DFT results

Q: What does PBE0@PBE give for K4Sn3Si9P12 (space group Pm)?
A: The calculated E_g is 2.15 eV.

As measured, BaTiO3 (perovskite) has a band gap of 3.2 eV (approximate, undoped).
Q: What does DFT-r2SCAN give for rhombohedral barium titanate?
A: The calculated E_g is 2.87 eV.

Q: What does PBE+D3(BJ) give for the Al4P2AsSb(11-20) surface (space group R3m, no. 160) (t_film = 4.0 Å)?
A: The calculated E_g is 1.95 eV.

Q: What does PBE0 give for Bi2Sb6SeSTe10 (space group Pm, no. 6)?
A: The calculated E_g is 0.82 eV.

Measurements on bulk Al2S3 (α, P61) find a band gap of 4.1 eV (300 K).
Q: What does HSEsol give for the (10-11) surface plane of Al2S3 (aluminum sulfide) (space group R-3c, no. 167) (t_film = 5.0 Å)?
A: The calculated E_g is 2.96 eV.

Task: estimate the PBE+D3(BJ) result for Zn2Li2AsP (space group P-4m2, no. 115).
Answer: calculated E_g 1.01 eV

Q: What does optB88-vdW give for NaRb (space group Pm-3m, no. 221)?
A: The calculated E_g is 0.00 eV.

Q: What does DFT-PBE give for the SnCdS3(11-20) surface (space group R-3, no. 148) (t_film = 6.6 Å)?
A: The calculated E_g is 1.52 eV.

Q: What does DFT (LDA) give for the (10-10) surface of Zn3Si2GeN6 (space group P31m) (4.7 Å film)?
A: The calculated E_g is 1.03 eV.

Q: What does PBE0@PBE give for the (100) surface of InGaSTe (space group Pmn21) (4.1 Å film) (remark: doubtful)?
A: The calculated E_g is 1.66 eV.

Experiment gives bulk Te (P3121) a band gap of 0.34 eV (300 K).
Q: What does HSE06+D3(BJ) give for the tellurium-I(0001) surface (t_film = 8.0 Å)?
A: The calculated E_g is 0.00 eV.

Q: What does DFT-PBEsol give for the GaIn2As3(100) surface (space group Imm2, no. 44) (t_film = 6.4 Å)?
A: The calculated E_g is 0.49 eV.

Measurements on HfSe2 (P-3m1) find a band gap of 1.13 eV (n-type).
Q: What does DFT-HSE06 give for a sheet of 1T-HfSe2 (space group P-3m1) (1 layer)?
A: The calculated E_g is 1.20 eV.

Q: What does HSE06@PBE give for a sheet of HfSSe (space group P3m1) (1 layer)?
A: The calculated E_g is 1.54 eV.

Task: estimate the HSE06@PBE result for the Zn2MgSeTe2(010) surface (space group Imm2, no. 44) (t_film = 6.4 Å).
Answer: calculated E_g 2.25 eV

Task: estimate the DFT (LDA) result for the (10-10) surface of NiAs-type SnCu (space group P63/mmc) (7.3 Å film).
Answer: calculated E_g 0.00 eV